First-principles data

Within HSE06, CuScW2O8 (C2/c) is found to have a theoretical smallest direct band-gap energy Eg,dir of 2.03 eV and a theoretical band-gap energy (incl. SOC) of 1.83 eV. Cs2Rb3Sr2Ta2O8F3 (C2) was studied in HSE06, where its theoretical smallest direct band-gap energy Eg,dir equals 5.08 eV.